First-principles data

compound, space group, functional, m_e* in the ab plane [m₀], m_e* along c [m₀]
tetragonal As2 Ca1 F12, #122, r²SCAN, 1.2, 1.1